| Formula | Space group | Method | Phonon-limited resistivity at 300 K [μΩ cm] |
|---|---|---|---|
| PtMg2BaSi | I4mm | DFT-r2SCAN | 21 |
| NiNbGe | P4/nmm | DFT-r2SCAN | 33 |